Calculated properties

Q: What does r2SCAN give for Ni2Mn [I4_1/amd] (remark: the magnetic order is undecided)?
A: The largest local moment is 3.56 Bohr magnetons, the magnetic polarization J is 1.65 T, the absolute value of the spin polarization at EF is 35 % and the FM stabilisation energy against the most favourable competing order is 2 meV per magnetic atom.

Q: What does r2SCAN give for IrMoSi [Pnma]?
A: The largest local moment is 0.61 Bohr magnetons, the magnetic polarization J is 0.00 T, the absolute value of the spin polarization at EF is 0.00 % and the FM stabilisation energy against the most favourable competing order is -10 meV per magnetic atom.

Task: estimate the r2SCANh result for W12RuMg11O48 [P2] (remark: the magnetic order is undecided).
Answer: largest local moment 0.98 Bohr magnetons, magnetic polarization J 0.00 T and FM stabilisation energy against the most favourable competing order -20 meV per magnetic atom

Task: estimate the r2SCAN+U result for Sr4TiGeV2O12 [P4/mmm].
Answer: largest local moment 0.77 Bohr magnetons, magnetic polarization J 0.00 T and FM stabilisation energy against the most favourable competing order -14 meV per magnetic atom